r2SCAN meta-GGA run on NpMn2Ge2 (space group I4/mmm) finished: lightness (L*) = 75, color coordinate a* = -1, CIELAB b* = 3, chroma C* = 3